{"compound": "Al(111) (clean surface)", "system": "C atom (in C6H18HfN3; bonded to 3 H and N; one of 6 alike) of the adsorbed product of the step Hf(NMe2)4 → Hf(NMe2)3* + NMe2*, surface coverage 0.91 nm⁻²", "method": "r2SCAN on r2SCAN+rVV10 geometries", "remark": "the product may have lower forms; the hole is probably overscreened in this small cell; a charge-transfer final state, so the main line may lie higher", "Bader charge of C (with the core hole, counting its charge) [e]": -0.77, "adsorbate's gain of Bader electrons with the core hole (which overstates the charge transfer)": 0.64}
{"compound": "CH₂NH on Si-terminated hexagonal MoSi₂(101̄1)", "method": "RPBE//rev-vdW-DF2", "remark": "the same calculation in rev-vdW-DF2 missed its lab check", "adsorption energy (negative if bound) [eV]": -1.33, "formation energy (against CH4(g), NH3(g) and H2(g)) [eV]": 1.13}
{"compound": "layered hexagonal (held flat) AlN with Be on 2.08% of the cation sites and O on 2.08% of the anion sites", "system": "stress-free, one quasi-random Al47BeN47O cell", "method": "r2SCAN+rVV10", "mean Bader charge of Al [e]": 2.53, "mean Bader charge of Be [e]": 1.75, "mean Bader charge of N [e]": -2.53, "mean Bader charge of O [e]": -1.78}
{"compound": "reaction AlBrI(g) + e⁻ → AlBr⁻(g) + I(g)", "method": "PBE0-D3(BJ)//ωB97X-D3(BJ)", "remark": "not checked against measurements", "thermochemical threshold energy at 0 K [eV]": 1.38}
{"compound": "gallium phosphide (GaP)", "system": "zirconium substituting for gallium (Zr_{Ga}), [defect] = 1×10²⁰ cm⁻³, q = +1, ignoring scattering from mobile carriers", "method": "HSE06 (partly with r2SCAN force constants) + T-matrix and Boltzmann transport", "remark": "the same calculation in r2SCAN missed its lab check on dopants that give free carriers; the defect's scattering is probably a little low; from a small supercell, whose images affect the defect strongly", "lattice thermal conductivity at 200 K [W/(m K)]": 57.3, "lattice thermal conductivity at 400 K [W/(m K)]": 32.0, "lattice thermal conductivity at 600 K [W/(m K)]": 23.0}
{"compound": "an extra Ru atom in amorphous TiO2", "system": "charge +2, Fermi level at mid-gap, mean over cells' lowest sites", "method": "r2SCAN+rVV10 on r2SCAN geometries", "remark": "not checked against measurements; a learned potential made the glass", "solution energy (against bulk Ru) [eV]": -0.24, "solution energy (against a free Ru atom) [eV]": -6.91}
{"compound": "In₂O₃ in the amorphous state", "system": "O atom (bonded to 4 In; 3.68 Å from the defect) at an O vacancy (charge +2; the missing O was bonded to 4 In; nearest metals In at 2.0 Å, In at 2.4 Å, In at 2.5 Å, In at 2.7 Å and In at 3.2 Å)", "method": "DFT-r2SCAN", "remark": "not checked against measurements; a learned potential made the glass; includes a lasting rearrangement of the glass; without the cell's charged background, about 0.2 eV higher per unit of positive charge; with the core hole its sign may differ", "initial-state O 1s binding-energy shift (relative to its element's mean in the defect-free film) [eV]": -0.33, "initial-state O 1s binding-energy shift (relative to the same atom without the defect) [eV]": -0.18}
{"compound": "first transition state (TS1) in the aqueous reaction of F⁻ with Ge(SiH₃)(OH)₂-SiH₃ (SiGe model cluster, Ge-Si scission)", "system": "3 further explicit waters, etchant at 1 mol/L, associative path; at this point: Ge-F forms", "method": "B3LYP-D4/C-PCM", "Ge-Si distance (bond to the leaving group) [Å]": 2.404, "magnitude of the imaginary frequency [cm-1]": 49, "Ge-F distance (forming bond) [Å]": 2.732, "angle between the forming bond and the bond to the leaving group [degrees]": 87}
{"compound": "pair of neutral Y and I atoms in vacuum", "system": "lowest electronic state found, head-on collision, vs. center-of-mass energy", "method": "scalar-relativistic CCSD(T)", "remark": "not checked against measurements; less sure, as one determinant describes the pair poorly", "distance of closest approach (at 100 eV) [Å]": 1.264}
{"compound": "pair of neutral S and Bi atoms in vacuum", "system": "lowest state found, E(AB) − E(A) − E(B)", "method": "scalar-relativistic CCSD(T)", "remark": "not checked against measurements; lacks spin-orbit coupling, which matters here", "interaction energy (1.6 Å apart) [eV]": 11.90, "interaction energy (1.8 Å apart) [eV]": 2.458, "interaction energy (2 Å apart) [eV]": -1.537}
{"compound": "monoclinic HfO2", "space_group": "P21/c", "system": "Sc on Hf's site, charge 0, spin 1/2, about C1 symmetry, nucleus: O with 2 Hf at 2.14 to 2.23 Å and 1 Sc at 2.19 Å, with the most spin", "method": "DD-PBE0 on HSE06 geometries", "remark": "a lower, rearranged state exists", "isotropic ¹⁷O hyperfine coupling a [MHz]": -42.0, "axial ¹⁷O hyperfine coupling b (A∥ = a + 2b) [MHz]": -119, "quadrupole coupling eQVzz/h of ¹⁷O [MHz]": -14.1, "net spin on the atom (in its Voronoi cell) [electrons]": 0.804}
{"compound": "a single Ru adatom on TiN(111), with a full layer of O in the places of the next N", "method": "transition-state theory on RPBE with r2SCAN+rVV10's prefactor", "remark": "the same calculation in r2SCAN+rVV10 missed its lab check on barriers; an idealized termination", "rate per path of hopping in the easiest direction (25 °C) [s⁻¹]": 160, "rate per path of hopping in the easiest direction (100 °C) [s⁻¹]": 20000, "rate per path of hopping in the easiest direction (250 °C) [s⁻¹]": 4.8e+06, "rate per path of hopping in the easiest direction (400 °C) [s⁻¹]": 1e+08}
{"compound": "Ru(acac)3 adsorbed on Ru/Si-terminated CsCl-type RuSi(110)", "system": "acac: acetylacetonate", "method": "r2SCAN+rVV10//rev-vdW-DF2", "remark": "the same calculation in rev-vdW-DF2 missed its lab check on binding energies", "harmonic free energy of adsorption at 10 Pa (200 °C) [eV]": 0.45, "harmonic free energy of adsorption at 10 Pa (300 °C) [eV]": 0.84, "harmonic free energy of adsorption at 10 Pa (400 °C) [eV]": 1.23}
{"compound": "SiBrI3 adsorbed on Si-terminated tetragonal WSi2(112)", "method": "RPBE//rev-vdW-DF2", "remark": "the same calculation in rev-vdW-DF2 missed its lab check; an adsorbate has partly split; some starts fell apart, so it may be short-lived", "adsorption energy (negative if bound) [eV]": -0.81, "formation energy (against HBr(g), SiH4(g), HI(g) and H2(g)) [eV]": -3.20}
{"compound": "the aqueous cleavage of the Si-N bond of SiH(NH2)2-NHSiH3 (a cluster model of hydrogen-rich nitride or polysilazane) by OH⁻", "system": "3 further explicit waters, etchant at 1 mol/L, associative path", "method": "DLPNO-CCSD(T)/CBS//B3LYP-D4 plus ωB97M-V/SMD solvation", "remark": "this method missed its lab check", "Gibbs energy of the reactant complex relative to the separated reactants (25 °C) [kJ/mol]": 32.6, "Gibbs energy of the first transition state relative to the separated reactants (Si-O forms, 25 °C) [kJ/mol]": 57.8, "Gibbs energy of the first intermediate relative to the separated reactants (adduct, 25 °C) [kJ/mol]": 19.4, "Gibbs energy of the second transition state relative to the separated reactants (H transfer, 25 °C) [kJ/mol]": 58.9, "Gibbs energy of the second intermediate relative to the separated reactants (adduct, 25 °C) [kJ/mol]": 43.8, "Gibbs energy of the third transition state relative to the separated reactants (Si-N breaks, 25 °C) [kJ/mol]": 51.9}
{"compound": "gas-phase reaction Te(NEt2)2 + H2O → Te(NEt2)(OH) + HNEt2", "method": "transition-state theory on ωB97M-V//PBE0-D3(BJ)", "remark": "not checked against measurements; the barrier from the reactants' complex may be much higher", "log10 of the rate per molecule in s⁻¹ under 100 Pa of the co-reactant (200 °C)": -1.9, "log10 of the rate per molecule in s⁻¹ under 100 Pa of the co-reactant (300 °C)": -1.2, "log10 of the rate per molecule in s⁻¹ under 100 Pa of the co-reactant (400 °C)": -0.7}